DFT results

When a Hf₂Zr₃N₅(010) slab (Immm, no. 71) (6.8 Å film) is calculated with DFT-PBE (remark: doubtful: it includes the strain energy of another functional's geometry), the surface energy is 1.42 J/m2.
We ran PET-MAD-S 1.6 (machine-learned potential) on the (100) surface of Cs2S3 (Cmc21) (7.6 Å film) and found that its surface energy is 0.20 J/m2.
When the (0001) surface of Li2MgPb (P63/mmc) (13.0 Å film) is calculated with DFT-PBEsol, the calculated band gap is 0.00 eV.
When Cu₃VSe₂S₂ (Cmm2, no. 35) is calculated with DFT (LDA), the energy of mixing from Cu3VS4 and Cu3VSe4 in the P-43m structure is -3.616 meV/atom.
We ran PET-OMAD-S (machine-learned potential) on the (010) surface of Ga3PAs2 (Imm2) (12.0 Å film) and found that its surface energy is 0.66 J/m2.
We ran PET-MAD-S 1.6 (machine-learned potential) on the (001) surface of clausthalite (PbSe) (18.3 Å film) and found that its surface energy is 0.20 J/m2.
We ran PBE+D3(BJ) on a Mg₂ZnO₃(001) slab (Immm, no. 71) (9.1 Å film) and found that its ionization energy is 4.40 eV.
When GaAl₆ (C2/m, no. 12) is calculated with DFT-PBEsol, the density of states within about 0.4 eV of the Fermi level is 0.392 states/eV per atom.